Calculated properties

Task: estimate the PBEsol result for a V4Pd(100) slab (Fmmm, No. 69) (9.2 Å film).
Answer: specific surface energy 2.63 J m⁻²

Q: What does PBEsol give for the (11-20) surface of PtAu3 (R-3m) (4.3 Å film) (remark: doubtful)?
A: The density of states within about 0.2 eV of the Fermi energy is 0.798 states/eV per atom.

Q: What does r2SCAN give for a (11-20) slab of Co3Cu (about 7 Å thick ({110} on the underlying cubic axes), with Pd for the outermost Cu)?
A: The total magnetic moment per atom is 1.41 μB/atom.

Q: What does PBEsol give for neutral V_Ga in MnGaAl (P42/mmc, No. 131) (24-atom cell, from the pure elements)?
A: The defect formation energy is 3.17 eV.

Task: estimate the PBEsol+DMFT result for Fe2CoPt9 (P4/mmm, No. 123) (remark: not the ground state).
Answer: largest long-lived d-shell local moment in the paramagnetic state 2.940 Bohr magnetons and highest instantaneous on-site magnetic moment of the d electrons 3.079 Bohr magnetons

Q: What does r2SCAN+rVV10 give for the (10-10) surface of IrRh2NiAl4 (R-3m) (3.6 Å film)?
A: The density of states within about 0.2 eV of the Fermi energy is 0.340 states/eV per atom.

Q: What does LDA give for neutral V_C (next to 3 Mo and 3 Nb) in TaNbMo2C2 (P3m1, No. 156) (24-atom cell)?
A: The density of states within about 0.4 eV of the Fermi energy is 0.552 states/eV per atom.

Q: What does HSE06 give for S_Se (next to 2 Hf and 1 Te) in a sheet of HfTeSe4 (1 in 24)?
A: The ionization energy is 6.04 eV.

Q: What does PET-MAD-S 1.6+D3(BJ) (machine-learned potential) give for InAl3As3Sb (Cm, No. 8)?
A: The enthalpy of formation is -0.44 eV per atom.

Q: What does PBEsol give for CaYSn2 (P4/mmm)?
A: The density of states within about 0.4 eV of the Fermi energy is 0.599 states/eV per atom.

Task: estimate the PBEsol result for In_Ge in ScZn2Ge (P4/mmm, No. 123) (1 in 8).
Answer: density of states within about 0.4 eV of the Fermi energy 0.307 states/eV per atom

Task: estimate the r2SCAN result for a neutral Ti interstitial in Ba2TiNbO6 (Fm-3m) (40-atom cell).
Answer: density of states within about 0.4 eV of the Fermi energy 0.238 states/eV per atom

Task: estimate the sX-LDA result for an ordered ZnS0.6Se0.4(010) slab (Imm2, No. 44) (9.7 Å film).
Answer: ionization energy 6.47 eV

Q: What does HSE06 give for an ordered InSe0.5S0.5(110) slab (Pmn21, No. 31) (11.4 Å film)?
A: The electron affinity (EA) is 4.66 eV.

Q: What does PBEsol+SOC give for the (110) surface of Co4Pt (I4/m) (4.0 Å film)?
A: The total magnetic moment per atom is 1.57 μB/atom.

Q: What does HSE06 give for the (10-10) surface of Sr2MgS3 (P-3m1) (14.0 Å film)?
A: The electron affinity (EA) is 2.42 eV.